| formula | symmetry | case | method | remark | relaxation volume of the defect with charge +1, electron chemical potential at the VBM [Å3] | defect relaxation volume in charge state +1 at EF = E_CBM [Å3] | linear strain dependence of the formation energy under in-plane biaxial tension on (001), defect charge +1, Fermi level pinned at the valence band edge [meV/%] | strain sensitivity of the charged-state formation energy at the VBM, q = +1, uniaxial tensile stress along [100], signed per unit tensile strain [meV/%] |
|---|---|---|---|---|---|---|---|---|
| hexagonal La2O3 | P-3m1, No. 164 | Sr–vacancy complex (Sr_{La}–Vac_{O}), lowest-energy configuration for each charge state | r2SCAN meta-GGA | not checked against measurements | 1.2 | 1.5 | 18 | 3 |